Computed values

compound & symmetry & case & theory & remark & result \\
\hline
ligand-exchange pathway from SiH$_2$F$_2$ + AlH$_3$ to SiH$_3$F + AlH$_2$F in the gas phase & - & - & PW6B95-D3(BJ)//ωB97X-D3(BJ) & not checked against measurements & heat of reaction ΔH at 298 K -38.0 kJ mol⁻¹ \\
reaction Ti(CH3)2Cp2* → Ti(cyclo[CCHCHCHCH])(CH3)2(Cp)* + H* on Si-terminated C54-TiSi2(111) precovered with 8.8 Cl per nm² & - & cell cross-section 1.82 nm^2 & optB88-vdW//rev-vdW-DF2 & the same calculation in rev-vdW-DF2 missed its lab check on clean surfaces' barriers; the surface itself rearranges; the layer rearranges into a lower form than its reference; the barrier may be far too high, as the path may not begin at the reactant's lowest pose; counts from the reactant's rearranged layer; the top may be too high, as its layer is in a higher form than the reactant's; may include a further rebuilding of the surface & energy barrier for the surface reaction from the adsorbed initial state 2.88 eV \\
theta-Al$_2$O$_3$ & - & complex of a Hf-for-Al substitution and a H interstitial defect, charge -1, spin 1/2, on the Al site with 6 O at a mean 1.93 Å, about Cs symmetry, nucleus: O with 3 Al at 1.77 to 1.82 Å, 3.48 Å from the atom with the most spin & r²SCAN on HSE06 geometries & - & C$_Q$(¹⁷O) 3.45 MHz; net spin within the atom's Voronoi cell 0.056 electrons \\
amorphous In-Ga-Zn oxide (In:Ga:Zn = 5:1:3) & - & O atom (bonded to 2 In and 1 Ga; 2.25 Å from the defect) at an O vacancy holding two H (charge +2; as one H on metal and a hydroxyl; the missing O was bonded to 2 In, 1 Ga and 1 Zn; nearest metals In at 2.2 Å, Zn at 2.2 Å, In at 2.3 Å, Ga at 2.3 Å and In at 3.4 Å) & r2SCAN meta-GGA & not checked against measurements; a learned potential made the glass; without the cell's charged background, about 0.2 eV higher per unit of positive charge; with the core hole its sign may differ & initial-state O 1s core-level binding energy shift relative to the O average in the defect-free film 0.47 eV; defect-induced initial-state shift in the O 1s binding energy of the same atom 0.63 eV \\
In-Ga-O in the amorphous phase (In:Ga at. ratio 2:1) & - & In atom (bonded to 5 O and 1 H; to 6 O without the defect; 2.20 Å from the defect) at an O vacancy holding one H (charge -1; as H on metal; the missing O was bonded to 1 In and 2 Ga; nearest metals Ga at 1.8 Å, Ga at 2.0 Å, In at 2.4 Å, Ga at 2.8 Å and In at 3.1 Å) & r2SCAN meta-GGA & such values missed their lab check, which had only other elements; a learned potential made the glass; it may ionize in a larger cell; metals trap two of the electrons, and in HSE06 such forms are almost never as stable as charge +1 & C_Q (e²qQ/h) of ¹¹⁵In 140 MHz; EFG asymmetry parameter η 0.51 \\
α-quartz SiO2(0001) with 9.7 geminal silanols per nm² & - & band of the O-H stretch of hydrogen-bonded OH bonded to Si (the higher in wavenumber of 2 such; one mode per cell) at the reacting site after the step O-H* + SiMe3(NMe2) → O-SiMe3* + HNMe2, 1.4 nm² cell & DFT (PBEsol) & not checked against measurements; the product may have lower forms; rough, from few k-points & IR band intensity per simulation cell (sum over both field directions parallel to the surface) 1800 km/mol \\
4H-SiC & P6$_3$mc & complex of a Be-for-Si substitution and a Ti-for-Si substitution, 4H polytype, charge -1, spin 1/2, on the hexagonal site of Si and the quasi-cubic site of Si, about C1 symmetry, nucleus: Si with 4 C at 1.86 to 1.90 Å, 1.86 Å from the atom with the most spin, the highest in isotropic coupling's size of 3 such & PBEsol on HSE06 geometries & the isotropic part lacks core polarization & isotropic HFCC of ²⁹Si 17.4 MHz; ²⁹Si anisotropic HFCC A$_{aniso}$ (A∥ = A$_{iso}$ + 2A_aniso) -0.81 MHz \\
vapor-phase conversion of Pt(CH$_3$)$_2$(CO)$_2$ and CH$_3$ into Pt(CH$_2$)(CH$_3$)(CO)$_2$ and CH$_4$ by an abstraction mechanism & - & - & CCSD(T)//ωB97X-D3(BJ) & the same calculation in ωB97M-V missed its lab check on transition metals' reaction enthalpies & heat of reaction ΔH at 298 K -29.4 kJ mol⁻¹ \\
H at the coincidence interface of Cu(111) with Al-terminated wurtzite AlN(0001) & - & one solute atom per 0.72 nm², matched at 13:9 surface cells, rotated by 13.9°, AlN strained by -2.2% and -2.2% & DFT (PBEsol) & the same calculation in r2SCAN missed its lab check; an idealized interface, with no sites tried inside the AlN; the conductor would break within itself first; includes a transfer of charge that parted faces wouldn't have & solute-induced change in the work of separation per solute atom in the Rice-Wang model, solute on the AlN side after fracture (negative = embrittling) -1.14 eV \\
single Nb atom on freestanding 1H-MoTe$_2$ monolayer with an Te divacancy formed by removing the top and bottom Te atoms of one column & - & - & r²SCAN+rVV10 & not checked against measurements; leaving the opening costs more & activation energy for penetration of the sheet from the site where it lands 0.90 eV \\
IrCl(CO)$_3$(ads) → Ir(CO)$_3$(ads) + Cl(ads) on Ir(111) at a Si precoverage of 7.8 nm⁻² & - & cell cross-section 1.03 nm^2 & RPBE//rev-vdW-DF2 & the surface itself rearranges & apparent activation energy relative to the gas-phase reactant -0.91 eV; transition-state destabilisation relative to the clean surface, both energies referenced to the gas (positive = less stable) 0.53 eV \\
HfO$_2$ (amorphous, 6.7 surface F per nm²) & - & surface Hf atom (bonded to 5 O and F, and to Cl of the adsorbate; 3.4 Å below the adsorbate-free surface's top heavy atom) beside intact adsorbed TaCl5, adsorbate coverage of 0.84 per nm² & PBEsol ΔSCF on r²SCAN+rVV10 geometries & its lab check passed, but had no case like this; one small patch, and a learned potential made the glass; the surface is metastable, as it has a lower form; less sure for a transition metal in a compound & ΔE$_B$(Hf 4f7/2) relative to the substrate line 0.49 eV \\
amorphous phase of In-Ga-Zn-O with 3:2:1 cation stoichiometry & - & O atom (bonded to 1 In and 2 Ga; 2.63 Å from the defect) at interstitial H (charge -1; as a hydroxyl; nearest metals Ga at 2.6 Å, Ga at 2.6 Å, In at 2.6 Å, Ga at 2.6 Å and In at 2.7 Å) & r2SCAN meta-GGA & such values missed their lab check; a learned potential made the glass; it may ionize in a larger cell; metals trap two of the electrons, and in HSE06 such forms are almost never as stable as charge +1 & C_Q (e²qQ/h) of ¹⁷O 5.34 MHz; EFG asymmetry parameter η 0.69 \\
a-Na$_2$Si$_2$O$_5$ & - & reaction Na-O + NH3 → Na-NH2 + H-O of one molecule with one Na-O bond, at a representative 2.24 Å Na–O bond, with the attacked Na coordinated by 5 O, and the leaving O by 1 Si and 3 Na at 86°, 116° and 120° to that bond & transition-state theory on r²SCAN+rVV10 & not checked against measurements; a learned potential made the glass; other bonds change too; may be several orders of magnitude too high; the search is unsure in glasses with a metal; the attacked bond doesn't fully break; a higher saddle may lie on the way; no tunnelling or back reaction & base-10 logarithm of the unimolecular rate constant in s⁻¹ for reaction of the pre-reactive complex at 25 °C -12.5 \\
gaseous Pt(MeCp) & - & name: (methylcyclopentadienyl)platinum & CCSD(T)//ωB97X-D3(BJ) & - & adiabatic ionization potential 6.72 eV \\
aqueous oxidation of the Si-Si bond of SiH2-SiH2 in the ring SiH2(SiH2)4 (a cluster model of amorphous silicon) by peracetic acid & - & 3 extra explicit H2O, [etchant] = 1 M, multistep oxidation pathway & LC-ωPBE-D3(BJ)/SMD//B3LYP-D4 & this method missed its lab check; in ωB97M-V/SMD it lies below a neighboring minimum, so is no barrier from that side & first transition-state Gibbs energy referenced to infinitely separated reactants (silicon–oxygen bond formation and 3 hydrogen transfers, 25 °C) 101.1 kJ mol⁻¹ \\